First-principles data

1. Ti2InN (space group R3m): RPA@r²SCAN E_f -1.08 eV per atom